Simulation summary

crystal; symmetry; functional; result
CaZnSi2; Cmcm; r²SCAN; "mean Bader basin volume (Ca) 14.0 Å³; mean Bader basin volume (Zn) 16.2 Å³; mean Bader basin volume (Si) 22.9 Å³"
BaSr2Zn2; C2/m; r²SCAN; "mean Bader basin volume (Ba) 40.6 Å³; mean Bader basin volume (Sr) 37.2 Å³; mean Bader basin volume (Zn) 39.3 Å³"
Na2NiCrF7; Imma; r²SCAN+U; "mean Bader basin volume (Na) 8.9 Å³; mean Bader basin volume (Ni) 8.6 Å³; mean Bader basin volume (Cr) 7.5 Å³; mean Bader basin volume (F) 14.5 Å³"
CuPuZrS4; Imma; r²SCAN; "mean Bader basin volume (Cu) 15.4 Å³; mean Bader basin volume (Pu) 19.6 Å³; mean Bader basin volume (Zr) 12.8 Å³; mean Bader basin volume (S) 27.0 Å³"
Lu3Pd5; Cmcm; r²SCAN; "mean Bader basin volume (Lu) 14.1 Å³; mean Bader basin volume (Pd) 21.2 Å³"
ZrCu3; Pmmn; r²SCAN; "mean Bader basin volume (Zr) 13.4 Å³; mean Bader basin volume (Cu) 14.5 Å³"
Ba2PtSn2; C2/m; r²SCAN; "mean Bader basin volume (Ba) 30.1 Å³; mean Bader basin volume (Pt) 31.1 Å³; mean Bader basin volume (Sn) 35.4 Å³"
BaB2O4; R3c; r²SCAN; "mean Bader basin volume (Ba) 25.5 Å³; mean Bader basin volume (B) 1.6 Å³; mean Bader basin volume (O) 17.0 Å³"